First-principles data

Hf2AlN MAX phase in P63/mmc, neutral N vacancy, 32-atom cell | r2SCAN+SOC | density of states within about 0.4 eV of the Fermi level: 0.427 states/eV per atom
NbIr in P4/mmm, no. 123, Ga on the Nb site (Ga_Nb), 1 out of 16 | OFR2 | density of states within about 0.4 eV of the Fermi level: 0.806 states/eV per atom
CrAu12In3 in P4/mmm, no. 123, neutral vacancy on the In sublattice (V_In) (site 1 of 2), 32 atoms per supercell | r2SCAN | density of states within about 0.4 eV of the Fermi level: 0.340 states/eV per atom | spin polarisation near the Fermi level: -1.59 % | largest spin moment on one atom: 4.030 μB
Ta7Ge in Fmmm, no. 69 | AM05 | density of states within about 0.4 eV of the Fermi level: 0.958 states/eV per atom
FeIr3 in Pm-3m, Pt substituting for Ir, 16.7% Pt | BLYP (remark: doubtful) | density of states within about 0.4 eV of the Fermi level: 1.079 states/eV per atom | largest spin moment on one atom: 2.792 μB
Sc3NiGa2Al3 in P31m, no. 157, Cu on the Ga site (Cu_Ga), 1 out of 6 | r2SCAN | density of states within about 0.4 eV of the Fermi level: 0.346 states/eV per atom
VSn2PtS7Te in Cm, no. 8 | rMGGAC | density of states within about 0.4 eV of the Fermi level: 0.290 states/eV per atom | spin polarisation near the Fermi level: 49.32 % | largest spin moment on one atom: 1.670 μB
rutile VO2 in P42/mnm, Se substituting for O, 6.25% Se | PBEsol (remark: doubtful: the cell isn't fully relaxed) | density of states within about 0.4 eV of the Fermi level: 0.503 states/eV per atom | spin polarisation near the Fermi level: 37.90 % | net spin moment of the cell: 3.795 μB | largest spin moment on one atom: 1.034 μB
CoAl6Si2 in P31m, no. 157, neutral vacancy on the Si sublattice (V_Si), 27 atoms per supercell | r2SCAN | density of states within about 0.4 eV of the Fermi level: 0.307 states/eV per atom
CuO in P42/mmc, Ge substituting for O, 12.5% Ge | r2SCAN | density of states within about 0.4 eV of the Fermi level: 0.479 states/eV per atom
Li2Ta3N5 in C2/m, no. 12 | LDA | density of states within about 0.4 eV of the Fermi level: 0.176 states/eV per atom
Mg6Sn5Bi in C2/m, no. 12, neutral vacancy on the Sn sublattice (V_Sn) (site 1 of 3), 24 atoms per supercell | HSE06 | density of states within about 0.4 eV of the Fermi level: 0.361 states/eV per atom
Ag10In3SnSb2 in Pm, no. 6, neutral vacancy on the In sublattice (V_In) (next to 12 Ag), 32 atoms per supercell | SOGGA (remark: doubtful: a label or description may not fit the structure that was computed) | density of states within about 0.4 eV of the Fermi level: 0.332 states/eV per atom
Zn3GaO4 in I-42m, no. 121, neutral antisite Ga on the Zn sublattice (Ga_Zn) (site 2 of 2), 32 atoms per supercell | PBEsol | density of states within about 0.4 eV of the Fermi level: 0.126 states/eV per atom
Y2IrRh in P4/mmm, no. 123, Au on the Rh site (Au_Rh), 1 out of 8 | PBEsol | density of states within about 0.4 eV of the Fermi level: 0.447 states/eV per atom
Ca2IrPd3Sn4 in P-4m2, no. 115 | optPBE-vdW | density of states within about 0.4 eV of the Fermi level: 0.472 states/eV per atom